Relaxed structures from a DFT study of interstitial Mg in Bi3SbTe6 (R-3m)

They can include metastable forms and reference structures, such as a clean host or a free molecule. Learned potentials proposed many of the starting structures, and made any amorphous part.

A periodic cell (Bi18MgSb6Te36, charge +2), relaxed in r2SCAN+rVV10:
61
Lattice="-4.3691 -2.5225 -10.4233 8.7383 5.045 -10.4233 0 -15.1351 0" pbc="T T T"
Sb 4.329 -7.55 -18.767
Bi 4.435 -0.056 -18.839
Te 2.154 -13.887 -17.192
Te 4.355 -10.017 -17.07
Te 2.238 -6.313 -17.089
Te 4.378 -2.534 -17.041
Te 4.387 -12.599 -14.262
Te 2.252 -8.8 -14.2
Te 6.5 -8.777 -14.203
Te 0.009 -5.055 -14.23
Te 4.352 -5.093 -14.187
Te 6.61 -1.219 -14.202
Te -0.005 -12.663 -14.097
Te 2.135 -1.243 -14.096
Bi 2.265 -11.329 -12.455
Bi 6.584 -11.332 -12.518
Bi 0.035 -7.583 -12.486
Sb 4.378 -7.522 -12.504
Bi 6.558 -3.746 -12.488
Bi 4.427 0.06 -12.458
Bi -2.228 -11.351 -12.425
Bi -2.168 -3.871 -12.433
Bi 2.167 -3.825 -12.427
Sb -0.031 -15.15 -12.212
Te 6.575 1.27 -10.453
Te -2.203 -13.882 -10.396
Te 0.011 -10.109 -10.424
Te 4.387 -10.075 -10.45
Te -2.167 -6.336 -10.424
Te 2.185 -6.306 -10.425
Te 6.538 -6.275 -10.425
Te -0.015 -2.536 -10.399
Te 4.36 -2.502 -10.426
Te 2.186 1.262 -10.424
Sb 4.399 2.536 -8.638
Bi -0.057 -12.672 -8.391
Bi -2.187 -8.867 -8.362
Bi 2.204 -8.787 -8.423
Bi 6.538 -8.741 -8.416
Bi 4.335 -5.028 -8.363
Bi 2.105 -1.282 -8.395
Bi 6.599 -1.261 -8.423
Sb -0.007 -5.088 -8.343
Bi -2.213 -1.279 -8.332
Te 2.235 -11.367 -6.753
Te 4.375 0.052 -6.751
Te 0.019 -7.519 -6.663
Te -2.241 -11.393 -6.647
Te 4.362 -7.554 -6.619
Te -2.13 -3.834 -6.646
Te 2.119 -3.811 -6.648
Te -0.017 -0.012 -6.587
Mg 4.371 -12.61 -5.216
Te -0.006 -10.078 -3.808
Te 2.133 -6.3 -3.76
Te 0.016 -2.595 -3.779
Te 2.218 1.279 -3.655
Sb 0.042 -5.063 -2.083
Bi -0.066 -12.556 -2.01
Te 0 -7.567 -0.002
Te 0.001 0.001 -0.001

A periodic cell (Bi18MgSb6Te36), relaxed in r2SCAN+rVV10:
61
Lattice="-4.3691 -2.5225 -10.4233 8.7383 5.045 -10.4233 0 -15.1351 0" pbc="T T T"
Sb 4.316 -7.624 -18.842
Bi 4.389 -0.043 -18.797
Te 4.376 -10.048 -17.123
Te 2.219 -6.333 -17.131
Te 4.381 -2.581 -17.082
Te 2.143 1.175 -17.107
Te 0.001 -5.054 -14.273
Te 4.421 2.501 -14.297
Te 0.042 -12.726 -14.219
Te 2.28 -8.834 -14.223
Te 6.509 -8.785 -14.185
Te 4.358 -5.14 -14.171
Te 6.591 -1.259 -14.197
Te 2.142 -1.226 -14.203
Bi -2.133 -11.338 -12.595
Bi -0.009 -7.586 -12.575
Bi 2.224 -11.371 -12.508
Bi 2.186 -3.786 -12.526
Bi 4.395 0.016 -12.506
Bi 6.561 3.761 -12.54
Sb 4.342 -7.597 -12.437
Bi -2.154 -3.892 -12.449
Bi 6.516 -3.778 -12.403
Sb 0.123 0.05 -12.35
Te -4.294 -10.138 -10.481
Te 0.027 -10.094 -10.505
Te -2.156 -6.346 -10.47
Te 2.176 -6.289 -10.486
Te 6.66 1.21 -10.538
Te -2.188 -13.859 -10.423
Te 2.198 -13.844 -10.402
Te 4.403 -10.185 -10.44
Te 6.474 -6.327 -10.408
Te -4.349 -2.54 -10.402
Te 0.012 -2.505 -10.445
Te 4.309 -2.517 -10.409
Bi 6.699 -1.379 -8.574
Bi -2.229 -16.405 -8.493
Bi 2.221 -8.77 -8.52
Bi 2.18 -1.31 -8.451
Bi -0.122 -12.507 -8.422
Bi 6.508 -8.873 -8.373
Bi -2.175 -8.836 -8.422
Bi 4.31 -5.066 -8.357
Sb -0.035 -5.039 -8.41
Sb 4.476 2.399 -8.401
Te 0.033 -7.469 -6.772
Te -2.358 -11.383 -6.716
Te -2.131 -3.81 -6.682
Te 2.09 -3.814 -6.658
Te 4.548 -0.132 -6.724
Te 0.056 -15.059 -6.623
Te 4.361 -7.595 -6.625
Te 1.622 -10.879 -6.429
Mg 2.503 -13.436 -6.288
Te 2.199 -6.334 -3.869
Te 0.043 -2.596 -3.811
Te -0.141 -10.05 -3.729
Te 2.248 -13.817 -3.534
Bi -0.117 -12.535 -1.961
Sb -0.062 -5.005 -2.041

A periodic cell (Bi18MgSb6Te36, charge +2), relaxed in r2SCAN+rVV10:
61
Lattice="-4.3691 -2.5225 -10.4233 8.7383 5.045 -10.4233 0 -15.1351 0" pbc="T T T"
Bi 4.402 0 -19.014
Sb 4.336 -7.544 -18.794
Te 2.152 1.235 -17.162
Te 4.371 -10.009 -17.104
Te 2.231 -6.335 -17.067
Te 4.377 -2.541 -17.105
Mg 4.347 -0.011 -15.623
Te 0.022 -5.056 -14.281
Te -0.021 -12.678 -14.155
Te 4.364 -12.598 -14.175
Te 2.245 -8.841 -14.186
Te 6.504 -8.819 -14.194
Te 4.367 -5.143 -14.166
Te 2.117 -1.251 -14.109
Te 6.586 -1.249 -14.12
Bi -2.211 -11.327 -12.488
Bi 0.038 -7.578 -12.528
Sb 4.397 -7.61 -12.458
Bi -2.13 -3.774 -12.517
Bi 6.614 3.788 -12.452
Sb -0.073 -15.093 -12.394
Bi 2.163 -11.358 -12.428
Bi 2.181 -3.867 -12.446
Bi 6.554 -3.826 -12.448
Bi 4.335 -0.018 -12.247
Te -2.159 -6.323 -10.47
Te -2.194 -13.862 -10.423
Te 2.156 -13.88 -10.383
Te -0.002 -10.1 -10.426
Te 4.382 -10.119 -10.424
Te 2.186 -6.333 -10.417
Te 6.55 -6.311 -10.423
Te 4.356 -2.56 -10.399
Te -0.002 -2.533 -10.424
Te 8.725 -2.512 -10.429
Te 6.555 1.247 -10.425
Bi -2.183 -16.331 -8.398
Bi 2.211 -8.874 -8.368
Bi -2.158 -8.841 -8.435
Bi 6.557 -8.795 -8.421
Sb 0.06 -5.104 -8.432
Bi 6.502 -1.286 -8.396
Sb 4.313 2.457 -8.404
Bi -0.043 -12.619 -8.322
Bi 4.363 -5.114 -8.323
Bi 2.131 -1.292 -8.334
Te -2.245 -11.356 -6.655
Te 0.017 -7.527 -6.693
Te -2.133 -3.811 -6.724
Te 4.358 0.037 -6.651
Te 2.242 -11.403 -6.647
Te 4.385 -7.602 -6.592
Te 2.123 -3.849 -6.649
Te -0.018 -0.009 -6.573
Te 2.241 -13.826 -3.768
Te -0.012 -10.082 -3.841
Te 2.127 -6.276 -3.779
Te 0.017 -2.58 -3.78
Bi 0.001 -12.565 -2.094
Sb 0.056 -5.004 -2.012
Te 0.019 -15.114 -0.03

A periodic cell (Bi36MgSb12Te72, charge +2), relaxed in r2SCAN+rVV10:
121
Lattice="-4.3691 -12.6126 10.4233 -13.1074 2.5225 10.4233 -13.1074 -2.5225 -10.4233" pbc="T T T"
Te -15.329 -3.813 -6.704
Te -17.46 -2.589 -3.761
Te -13.115 -2.51 -3.783
Te -15.33 -6.255 -3.737
Te -10.873 -6.278 -3.638
Te -8.741 -2.586 -3.62
Bi -15.284 -8.825 -2.058
Sb -17.465 -5.053 -2.072
Bi -19.665 -1.264 -2.09
Bi -13.128 -4.98 -1.992
Bi -15.297 -1.255 -2.033
Bi -10.994 -1.243 -1.979
Bi -6.485 -1.24 -1.976
Sb -8.736 -5.04 -1.715
Te -15.282 -11.333 -0.016
Te -17.461 -7.566 -0.015
Te -13.092 -7.56 0
Te -8.741 -7.573 0.044
Te -19.658 -3.785 -0.043
Te -15.29 -3.783 0
Te -10.926 -3.782 0.043
Te -6.556 -3.786 0.039
Te -17.489 -0.006 -0.001
Te -13.122 0 0.016
Te -8.741 -0.01 0.02
Sb -21.848 -2.528 1.711
Bi -19.641 -13.838 2.027
Bi -15.263 -13.788 1.975
Bi -21.841 -10.09 2.017
Sb -17.468 -10.074 1.989
Bi -13.107 -10.076 2.037
Bi -24.1 -6.328 1.976
Bi -19.59 -6.325 1.98
Bi -15.286 -6.312 2.033
Bi -26.232 -2.572 1.99
Bi -17.454 -2.587 1.992
Bi -10.919 -6.304 2.09
Bi -6.548 -6.304 2.093
Sb -13.116 -2.512 2.073
Bi -8.732 -2.514 2.095
Sb -4.344 -2.499 2.063
Te -21.844 -4.981 3.616
Te -23.973 -1.279 3.623
Te -19.711 -1.288 3.634
Te -17.458 -12.53 3.713
Te -24.09 -8.856 3.708
Te -19.59 -8.855 3.708
Te -15.355 -8.864 3.732
Te -15.253 -1.312 3.737
Te -21.827 -12.597 3.782
Te -13.113 -12.595 3.787
Te -10.872 -8.871 3.767
Te -6.609 -8.873 3.767
Te -26.217 -5.051 3.777
Te -17.468 -5.058 3.782
Te -13.122 -4.977 3.76
Te -8.737 -5.043 3.834
Te -4.352 -4.971 3.754
Te -10.989 -1.286 3.765
Te -6.479 -1.277 3.757
Mg -21.845 -2.522 5.209
Te -21.84 -7.584 6.635
Te -13.127 -7.584 6.642
Te -4.359 -7.561 6.619
Te -17.478 0.005 6.645
Te -8.741 -0.002 6.59
Te -24.083 -11.308 6.657
Te -19.597 -11.317 6.691
Te -15.365 -11.326 6.717
Te -10.864 -11.326 6.712
Te -6.618 -11.314 6.691
Te -17.498 -7.65 6.713
Te -26.193 -7.626 6.682
Te -8.743 -7.642 6.695
Te -15.255 -3.754 6.705
Te -11 -3.768 6.67
Te -6.486 -3.759 6.661
Te -13.125 -0.075 6.67
Te -19.718 -3.767 6.797
Sb -26.218 -10.08 8.349
Bi -8.745 -2.532 8.329
Bi -10.93 1.26 8.331
Bi -21.847 -10.104 8.383
Sb -17.485 -10.106 8.435
Bi -13.113 -10.092 8.406
Sb -8.74 -10.089 8.42
Bi -4.375 -10.076 8.376
Bi -23.988 -6.362 8.427
Bi -19.693 -6.391 8.45
Bi -15.313 -6.342 8.396
Bi -10.941 -6.329 8.387
Bi -6.546 -6.32 8.375
Bi -17.461 -2.474 8.434
Sb -13.137 -2.545 8.364
Bi -15.294 1.268 8.388
Te -26.213 -12.604 10.378
Te -8.727 -12.609 10.428
Te -24.029 -8.827 10.423
Te -19.673 -8.845 10.44
Te -15.302 -8.834 10.433
Te -10.923 -8.83 10.424
Te -6.547 -8.826 10.41
Te -17.492 -5.046 10.436
Te -13.12 -5.047 10.42
Te -8.736 -5.037 10.403
Te -15.292 -1.261 10.425
Te -10.921 -1.261 10.383
Bi -24.072 -11.293 12.417
Sb -13.107 -7.572 12.424
Bi -19.668 -11.354 12.482
Bi -15.298 -11.339 12.473
Bi -10.906 -11.33 12.463
Sb -21.842 -7.574 12.498
Bi -17.473 -7.58 12.471
Bi -15.292 -3.793 12.459
Te -17.485 -10.094 14.226
Te -21.868 -10.03 14.163
Te -13.102 -10.015 14.156
Te -15.227 -6.344 14.155
Te -15.239 -8.782 17.082
Te -17.463 -10.091 20.832

A periodic cell (Bi18MgSb6Te36, charge +2), relaxed in HSE06:
61
Lattice="-4.3691 -2.5225 -10.4233 8.7383 5.045 -10.4233 0 -15.1351 0" pbc="T T T"
Sb 4.327 -7.556 -18.766
Bi 4.437 -0.065 -18.845
Te 2.14 1.232 -17.231
Te 4.349 -10.016 -17.092
Te 2.239 -6.324 -17.12
Te 4.38 -2.535 -17.075
Te 2.253 -8.793 -14.174
Te 6.503 -8.774 -14.179
Te 0.007 -5.066 -14.197
Te 4.359 -5.101 -14.152
Te 6.618 -1.218 -14.175
Te 4.401 2.54 -14.232
Te -0.013 -12.673 -14.063
Te 2.128 -1.239 -14.067
Bi 2.271 -11.328 -12.457
Bi 0.041 -7.578 -12.475
Sb 4.382 -7.526 -12.505
Bi 6.567 -3.742 -12.477
Bi 4.432 0.063 -12.458
Bi 6.589 3.804 -12.509
Bi -2.234 -11.347 -12.422
Bi -2.161 -3.874 -12.428
Bi 2.164 -3.826 -12.424
Sb -0.023 -0.015 -12.207
Te -2.193 -13.883 -10.404
Te 0.011 -10.108 -10.425
Te 4.384 -10.085 -10.447
Te -2.17 -6.33 -10.425
Te 2.185 -6.305 -10.425
Te 6.54 -6.281 -10.425
Te -0.014 -2.526 -10.403
Te 4.36 -2.502 -10.424
Te 2.186 1.262 -10.424
Te 6.563 1.272 -10.445
Sb 4.392 2.537 -8.643
Bi -0.062 -12.676 -8.392
Bi -2.197 -8.869 -8.372
Bi 2.207 -8.785 -8.426
Bi 6.531 -8.739 -8.421
Bi 4.329 -5.034 -8.374
Bi 2.099 -1.283 -8.392
Bi 6.604 -1.265 -8.427
Sb -0.012 -5.086 -8.343
Bi -2.219 -1.281 -8.34
Te 2.242 -11.372 -6.783
Te 4.385 0.062 -6.786
Te -2.247 -11.393 -6.675
Te 0.011 -7.511 -6.697
Te 4.364 -7.546 -6.652
Te -2.132 -3.837 -6.669
Te 2.117 -3.818 -6.675
Te -0.03 -0.017 -6.618
Mg 4.371 -12.61 -5.215
Te -0.011 -10.076 -3.774
Te 0.021 -2.595 -3.757
Te 2.132 -6.287 -3.73
Te 2.234 -13.843 -3.617
Sb 0.043 -5.056 -2.083
Bi -0.066 -12.547 -2.003
Te 0.001 -7.567 -0.001
Te 0.001 0 -0.001

A periodic cell (Bi18MgSb6Te36, charge +1, net moment 1 μB), relaxed in HSE06:
61
Lattice="-4.3691 -2.5225 -10.4233 8.7383 5.045 -10.4233 0 -15.1351 0" pbc="T T T"
Sb 4.319 -7.551 -18.767
Bi 4.441 -0.066 -18.837
Te 2.134 1.233 -17.232
Te 4.341 -9.997 -17.095
Te 2.239 -6.331 -17.1
Te 4.375 -2.541 -17.054
Te 2.257 -8.79 -14.179
Te 6.489 -8.757 -14.178
Te 0.014 -5.059 -14.218
Te 4.365 -5.103 -14.173
Te 6.624 -1.219 -14.179
Te 4.404 2.544 -14.231
Te -0.011 -12.689 -14.056
Te 2.112 -1.233 -14.057
Bi 2.266 -11.331 -12.462
Bi 0.036 -7.571 -12.493
Sb 4.382 -7.515 -12.505
Bi 6.569 -3.751 -12.493
Bi 4.427 0.06 -12.463
Bi 6.593 3.807 -12.498
Bi -2.226 -11.332 -12.414
Bi -2.162 -3.879 -12.435
Bi 2.182 -3.83 -12.414
Sb -0.031 -0.017 -12.201
Te 4.387 -10.075 -10.461
Te 6.574 1.271 -10.461
Te -2.204 -13.882 -10.388
Te 0.014 -10.113 -10.424
Te -2.168 -6.335 -10.425
Te 2.185 -6.306 -10.425
Te 6.538 -6.276 -10.425
Te -0.017 -2.536 -10.388
Te 4.357 -2.498 -10.425
Te 2.186 1.262 -10.424
Sb 4.4 2.54 -8.649
Bi -0.057 -12.672 -8.386
Bi -2.198 -8.86 -8.357
Bi 2.189 -8.782 -8.435
Bi 6.532 -8.733 -8.414
Bi 4.334 -5.041 -8.357
Bi -2.223 -1.283 -8.351
Bi 2.104 -1.28 -8.388
Bi 6.596 -1.28 -8.435
Sb -0.011 -5.097 -8.344
Te 2.258 -11.378 -6.791
Te 4.381 0.078 -6.793
Te -2.253 -11.393 -6.669
Te 0.006 -7.509 -6.677
Te -2.117 -3.854 -6.672
Te 2.113 -3.821 -6.671
Te 4.356 -7.552 -6.631
Te -0.033 -0.02 -6.618
Mg 4.371 2.524 -5.214
Te -0.004 -10.071 -3.795
Te 0.029 -2.615 -3.754
Te 2.132 -6.281 -3.749
Te 2.238 1.291 -3.617
Sb 0.052 -5.061 -2.082
Bi -0.07 -12.546 -2.012
Te 0.001 -7.567 -0.001
Te 0.001 0.001 -0.001

A periodic cell (Bi18MgSb6Te36), relaxed in HSE06 with forces of up to 0.11 eV/Å left:
61
Lattice="-4.3691 -2.5225 -10.4233 8.7383 5.045 -10.4233 0 -15.1351 0" pbc="T T T"
Sb 4.316 -7.633 -18.837
Bi 4.398 -0.04 -18.807
Te 2.223 -6.353 -17.164
Te 4.369 -10.054 -17.148
Te 4.384 -2.575 -17.117
Te 2.167 1.154 -17.126
Te 0.009 -5.061 -14.257
Te 4.429 2.506 -14.259
Te 0.044 -12.72 -14.194
Te 2.291 -8.829 -14.197
Te 6.504 -8.787 -14.155
Te 2.139 -1.223 -14.18
Te 6.583 -1.245 -14.152
Te 4.363 -5.149 -14.137
Bi -2.127 -11.315 -12.59
Bi -0.015 -7.591 -12.571
Bi 2.223 -11.361 -12.503
Bi -2.147 -3.896 -12.454
Bi 2.188 -3.793 -12.518
Bi 4.382 0.017 -12.492
Bi 6.557 3.771 -12.535
Sb 4.34 -7.602 -12.432
Bi 6.519 -3.778 -12.389
Sb 0.129 0.06 -12.359
Te 6.69 1.19 -10.55
Te -4.292 -10.139 -10.477
Te 0.022 -10.093 -10.51
Te -2.144 -6.345 -10.483
Te 2.183 -6.291 -10.491
Te -2.194 -13.869 -10.433
Te 2.188 -13.84 -10.405
Te 4.396 -10.185 -10.43
Te 6.483 -6.339 -10.418
Te -4.332 -2.532 -10.4
Te 0.015 -2.49 -10.448
Te 4.305 -2.516 -10.402
Bi 6.705 -1.401 -8.563
Bi -2.234 -16.395 -8.515
Bi 2.206 -8.778 -8.516
Bi 2.172 -1.301 -8.456
Bi -0.13 -12.512 -8.433
Bi 6.497 -8.885 -8.38
Bi -2.189 -8.836 -8.43
Bi 4.301 -5.085 -8.376
Sb -0.036 -5.036 -8.411
Sb 4.503 2.355 -8.365
Te -2.363 -11.385 -6.753
Te 0.033 -7.464 -6.81
Te -2.127 -3.809 -6.714
Te 2.098 -3.823 -6.687
Te 4.553 -0.144 -6.746
Te 0.076 -15.034 -6.648
Te 4.353 -7.602 -6.646
Te 1.509 -10.858 -6.457
Mg 2.519 -13.387 -6.274
Te 2.227 -6.343 -3.854
Te 0.035 -2.592 -3.781
Te -0.139 -10.042 -3.683
Te 2.249 -13.812 -3.53
Bi -0.11 -12.532 -1.96
Sb -0.079 -4.988 -2.024

A periodic cell (Bi18MgSb6Te36, charge +2), relaxed in DD-RSH-CAM:
61
Lattice="-4.3691 -2.5225 -10.4233 8.7383 5.045 -10.4233 0 -15.1351 0" pbc="T T T"
Sb 4.329 -7.555 -18.762
Bi 4.436 -0.065 -18.838
Te 2.15 1.238 -17.207
Te 4.35 -10.019 -17.066
Te 2.236 -6.322 -17.093
Te 4.379 -2.533 -17.042
Te 4.398 2.538 -14.266
Te 2.248 -8.796 -14.202
Te 6.505 -8.776 -14.206
Te 0.005 -5.064 -14.23
Te 4.359 -5.098 -14.179
Te 6.614 -1.22 -14.204
Te -0.012 -12.664 -14.085
Te 2.136 -1.242 -14.089
Bi 2.274 -11.327 -12.464
Bi 0.041 -7.576 -12.485
Sb 4.38 -7.527 -12.51
Bi 6.569 -3.743 -12.487
Bi 4.433 0.066 -12.464
Bi 6.585 3.801 -12.518
Bi -2.236 -11.347 -12.43
Bi -2.16 -3.874 -12.435
Bi 2.162 -3.828 -12.432
Sb -0.024 -0.016 -12.214
Te -2.198 -13.883 -10.404
Te 0.011 -10.107 -10.425
Te 4.387 -10.081 -10.446
Te -2.167 -6.335 -10.425
Te 2.185 -6.306 -10.425
Te 6.538 -6.277 -10.425
Te -0.016 -2.53 -10.403
Te 4.36 -2.503 -10.424
Te 2.186 1.262 -10.424
Te 6.568 1.271 -10.445
Sb 4.393 2.537 -8.636
Bi -0.063 -12.678 -8.385
Bi -2.199 -8.867 -8.362
Bi 2.209 -8.784 -8.418
Bi 6.53 -8.739 -8.413
Bi 4.329 -5.036 -8.364
Bi 2.097 -1.284 -8.385
Bi 6.606 -1.264 -8.419
Sb -0.01 -5.085 -8.338
Bi -2.215 -1.279 -8.331
Te 2.234 -11.369 -6.761
Te 4.383 0.054 -6.763
Te 0.012 -7.514 -6.671
Te -2.243 -11.391 -6.646
Te 4.366 -7.548 -6.619
Te -2.134 -3.836 -6.643
Te 2.122 -3.816 -6.647
Te -0.027 -0.015 -6.584
Mg 4.371 -12.61 -5.215
Te -0.009 -10.079 -3.808
Te 2.134 -6.289 -3.756
Te 0.021 -2.593 -3.783
Te 2.223 -13.849 -3.641
Sb 0.041 -5.057 -2.087
Bi -0.066 -12.547 -2.011
Te 0.001 -7.567 -0.001
Te 0.001 0 -0.001

A periodic cell (Bi18MgSb6Te36, charge +1, net moment 1 μB), relaxed in DD-RSH-CAM:
61
Lattice="-4.3691 -2.5225 -10.4233 8.7383 5.045 -10.4233 0 -15.1351 0" pbc="T T T"
Sb 4.32 -7.554 -18.761
Bi 4.44 -0.067 -18.825
Te 2.143 1.238 -17.2
Te 4.346 -10.006 -17.056
Te 2.233 -6.322 -17.062
Te 4.368 -2.541 -17.005
Te 0.018 -5.054 -14.267
Te 4.405 2.544 -14.281
Te 2.256 -8.793 -14.222
Te 6.495 -8.766 -14.217
Te 4.36 -5.094 -14.211
Te 6.62 -1.218 -14.223
Te -0.01 -12.674 -14.089
Te 2.126 -1.239 -14.091
Bi 2.271 -11.327 -12.472
Bi 0.038 -7.571 -12.51
Sb 4.384 -7.517 -12.511
Bi 6.57 -3.749 -12.511
Bi 4.432 0.062 -12.473
Bi 6.587 3.804 -12.51
Bi -2.228 -11.338 -12.426
Bi -2.161 -3.879 -12.448
Bi 2.176 -3.828 -12.426
Sb -0.031 -0.017 -12.209
Te 4.388 -10.069 -10.462
Te 6.58 1.268 -10.462
Te -2.209 -13.88 -10.387
Te 0.011 -10.109 -10.424
Te -2.166 -6.337 -10.425
Te 2.185 -6.306 -10.425
Te 6.537 -6.274 -10.425
Te -0.018 -2.542 -10.387
Te 4.359 -2.503 -10.425
Te 2.186 1.262 -10.424
Sb 4.4 2.54 -8.641
Bi -0.062 -12.675 -8.376
Bi 2.195 -8.783 -8.423
Bi 6.531 -8.733 -8.401
Bi 2.1 -1.284 -8.378
Bi 6.598 -1.274 -8.424
Bi -2.2 -8.862 -8.339
Sb -0.014 -5.095 -8.338
Bi 4.332 -5.041 -8.339
Bi -2.217 -1.28 -8.339
Te 2.244 -11.372 -6.757
Te 4.381 0.063 -6.759
Te -2.25 -11.393 -6.626
Te 4.353 -7.557 -6.582
Te 0.011 -7.518 -6.639
Te -2.124 -3.846 -6.633
Te 2.114 -3.819 -6.627
Te -0.034 -0.02 -6.569
Mg 4.37 2.524 -5.214
Te 0.002 -10.071 -3.844
Te 2.137 -6.29 -3.787
Te 0.025 -2.605 -3.793
Te 2.229 1.287 -3.648
Sb 0.051 -5.057 -2.088
Bi -0.069 -12.545 -2.025
Te 0.001 -7.567 -0.001
Te 0.001 0.001 -0.001

A periodic cell (Bi18MgSb6Te36), relaxed in DD-RSH-CAM:
61
Lattice="-4.3691 -2.5225 -10.4233 8.7383 5.045 -10.4233 0 -15.1351 0" pbc="T T T"
Sb 4.316 -7.63 -18.833
Bi 4.391 -0.041 -18.791
Te 4.372 -10.053 -17.122
Te 2.218 -6.342 -17.136
Te 4.378 -2.576 -17.079
Te 2.148 1.162 -17.098
Te 0.009 -5.058 -14.285
Te 4.429 2.502 -14.297
Te 0.038 -12.719 -14.217
Te 2.287 -8.83 -14.225
Te 6.508 -8.79 -14.182
Te 4.362 -5.147 -14.167
Te 2.141 -1.223 -14.214
Te 6.59 -1.249 -14.193
Bi -2.131 -11.324 -12.597
Bi -0.009 -7.586 -12.58
Bi 2.225 -11.366 -12.514
Bi -2.149 -3.897 -12.46
Bi 2.188 -3.787 -12.532
Bi 4.39 0.016 -12.509
Bi 6.565 3.763 -12.545
Sb 4.343 -7.6 -12.441
Bi 6.517 -3.776 -12.403
Sb 0.13 0.057 -12.361
Te -4.296 -10.137 -10.477
Te 0.023 -10.091 -10.507
Te -2.152 -6.346 -10.473
Te 2.18 -6.288 -10.491
Te 6.671 1.2 -10.542
Te -2.191 -13.862 -10.428
Te 2.195 -13.841 -10.405
Te 4.403 -10.184 -10.44
Te 6.477 -6.332 -10.412
Te -4.344 -2.538 -10.4
Te 0.016 -2.498 -10.446
Te 4.308 -2.519 -10.402
Bi 6.701 -1.39 -8.56
Bi -2.233 -16.401 -8.499
Bi 2.218 -8.772 -8.517
Bi -0.126 -12.515 -8.421
Bi 6.497 -8.877 -8.367
Bi -2.186 -8.835 -8.419
Bi 4.304 -5.079 -8.358
Sb -0.035 -5.04 -8.403
Bi 2.174 -1.302 -8.441
Sb 4.494 2.375 -8.389
Te 0.04 -7.476 -6.782
Te -2.355 -11.384 -6.724
Te -2.131 -3.807 -6.681
Te 2.092 -3.819 -6.652
Te 4.559 -0.133 -6.719
Te 0.054 -15.048 -6.615
Te 4.35 -7.596 -6.609
Te 1.57 -10.865 -6.428
Mg 2.506 -13.416 -6.284
Te 2.209 -6.333 -3.878
Te 0.044 -2.601 -3.82
Te -0.136 -10.045 -3.718
Te 2.249 -13.813 -3.533
Bi -0.115 -12.532 -1.966
Sb -0.067 -4.997 -2.041
